[r2SCAN] tetragonal Ti5FeZn4 (P4/mmm) (remark: doubtful; without LO-TO splitting): highest phonon wavenumber at q = 0 (without LO–TO splitting) = 291 cm-1
[r2SCAN] ilmenite-type zinc metastannate, [0001] axis strained uniaxially by -0.5%: CBM effective mass = 0.22 m_e